First-principles data

ScAl [Pm3̄m], W diffusing by the vacancy mechanism, starting from W on Sc's site and a vacancy of Sc, whose lowest pair has W moved to Al's site, rich limits set by the pure elements or spontaneous vacancies, ignoring other compounds | optB86b-vdW on r2SCAN geometries (remark: the same calculation in r2SCAN missed its lab check; diffusion in real samples may be far faster) | activation energy for diffusion including vacancy formation in the scandium-rich limit: 2.42 eV | activation energy for diffusion including vacancy formation in the aluminum-rich limit: 1.46 eV
OsAl [Pm-3m], Re migration by the vacancy mechanism, starting from Re on Os's site and a vacancy of Os, whose lowest pair has Re moved to Al's site, rich limits set by the pure elements or spontaneous vacancies, ignoring other compounds | optB86b-vdW on r2SCAN geometries (remark: the same calculation in r2SCAN missed its lab check; an upper bound; diffusion in real samples may be far faster) | activation energy for diffusion including vacancy formation in the osmium-rich limit: 4.07 eV | activation energy for diffusion including vacancy formation in the aluminum-rich limit: 3.34 eV
HfC (hafnium carbide) [Fm3̄m], Ge diffusing by the vacancy mechanism, on C's site, paired with a vacancy of C, rich limits set by the pure elements or spontaneous vacancies, ignoring other compounds | RPBE on r2SCAN geometries (remark: the same calculation in r2SCAN missed its lab check; diffusion in real samples may be far faster) | activation energy for diffusion including vacancy formation in the hafnium-rich limit: 3.12 eV | activation energy for diffusion including vacancy formation in the carbon-rich limit: 4.24 eV
W [Pm-3n], Mo migration by the vacancy mechanism, on W's site, paired with a vacancy of W | r²SCAN (remark: this method missed its lab check on differences between solutes) | activation energy of diffusion with equilibrium vacancies: 6.69 eV | activation energy of diffusion at a fixed vacancy concentration: 2.93 eV